Calculations on C4H14N12O2 (space group P21/c) with r2SCAN+rVV10 shifted to the HSE06 gap yield a n_∞ of 1.77, a high-frequency dielectric constant of 3.13, a real part of the complex refractive index at 589 nm of 1.82, a long-wavelength birefringence of 0.264, a Δn at 589 nm of 0.336 and an Abbe number of 18.
Calculations on Na2Cu(SeO4)2 (space group P-1) with r2SCAN shifted to the HSE06 gap yield a n_∞ of 1.64, a high-frequency dielectric constant of 2.67, a real part of the complex refractive index at 589 nm of 1.65, a long-wavelength birefringence of 0.096, a Δn at 589 nm of 0.105 and an Abbe number of 46.
Calculations on CaHg2CdF8 (space group I-4m2, tetragonal) with r2SCAN shifted to the HSE06 gap yield a n_∞ of 1.65, a high-frequency dielectric constant of 2.71, a real part of the complex refractive index at 589 nm of 1.67, a long-wavelength birefringence of 0.003, a Δn at 589 nm of 0.003 and an Abbe number of 46.
With r2SCAN shifted to the HSE06 gap, we obtain for K2NaGa3F12 (space group R-3m, rhombohedral) a n_∞ of 1.39, a high-frequency dielectric constant of 1.92, a real part of the complex refractive index at 589 nm of 1.39, a long-wavelength birefringence of 0.007, a Δn at 589 nm of 0.008 and an Abbe number of 100.
With r2SCAN shifted to the HSE06 gap, we obtain for Ba2CrHO3 (space group Immm, orthorhombic) a n_∞ of 2.09, a high-frequency dielectric constant of 4.37, a real part of the complex refractive index at 589 nm of 2.17, a long-wavelength birefringence of 0.133, a Δn at 589 nm of 0.204 and an energy at which direct absorption first reaches 1 per micrometre of 3.22 eV.
Calculations on Ba3CoRu2O9 (space group P-3m1, trigonal) with r2SCAN+U shifted to the HSE06 gap yield a n_∞ of 2.65, a high-frequency dielectric constant of 7.02, a real part of the complex refractive index at 589 nm of 3.14, a long-wavelength birefringence of 0.012, a Δn at 589 nm of 0.059 and an energy at which direct absorption first reaches 1 per micrometre of 2.28 eV.
Calculations on Tl3BiSc2S6 (space group C2/m, monoclinic) with r2SCAN shifted to the HSE06 gap yield a n_∞ of 2.98, a high-frequency dielectric constant of 8.90, a real part of the complex refractive index at 589 nm of 3.46, a long-wavelength birefringence of 0.059, a Δn at 589 nm of 0.055 and an energy at which direct absorption first reaches 1 per micrometre of 2.21 eV.
Calculations on SrY2Si2S8 (space group Cc, monoclinic) with r2SCAN shifted to the HSE06 gap yield a n_∞ of 2.28, a high-frequency dielectric constant of 5.18, a real part of the complex refractive index at 589 nm of 2.37, a long-wavelength birefringence of 0.051, a Δn at 589 nm of 0.055 and an Abbe number of 19.